{"formula": "Ta(cyclo[CCHCHCHCH]) adsorbed on Si-terminated TaSi2(10-12)", "xc": "rev-vdW-DF2", "shortest bond from adsorbate Ta to surface Si [Å]": 2.56, "shortest bond from adsorbate Ta to surface Ta [Å]": 3.16, "shortest bond from adsorbate C to surface Si [Å]": 1.90, "longest Ta-C bond length within the adsorbate [Å]": 2.43, "longest C-C bond length within the adsorbate [Å]": 1.45}